Simulation summary

r²SCAN+rVV10 predicts that C₁₆H₁₅NO₄S in P1̄ has a distance between the nearest hydrogen and oxygen atoms of 0.98 angstrom, a distance between the nearest hydrogen and nitrogen atoms of 1.03 angstrom, a distance between the nearest carbon and hydrogen atoms of 1.08 angstrom, a distance between the nearest carbon and oxygen atoms of 1.23 angstrom, a NN C–C separation of 1.38 angstrom and a distance between the nearest oxygen and sulfur atoms of 1.51 angstrom.

r²SCAN+rVV10 predicts that C₄H₈ErNO₈ in P2₁ has an elastic constant C44 of 20.6 GPa, an elastic constant C55 of 23.9 GPa, an elastic constant C66 of 18.1 GPa, an elastic constant C15 of 16.9 GPa, an elastic constant C25 of 8.9 GPa and an elastic constant C35 of 11.7 GPa.

r2SCAN gives SnZr₂N in R3̄m an unscreened plasma energy of the conduction electrons of 5.55 eV, a smallest eigenvalue of the unscreened plasma frequency tensor of 4.22 eV, a lowest bulk plasmon energy of 15.40 eV, a negative of the ratio of the real to the imaginary part of the permittivity at 633 nm of 0.19, a solar absorptance αs (opaque) of 38 % and a luminous transmittance of a 10 nm thick film of 28 %.

r²SCAN+U gives CsU(AsO4)2 in P-3m1 a ΔEf of -2.18 eV atom⁻¹.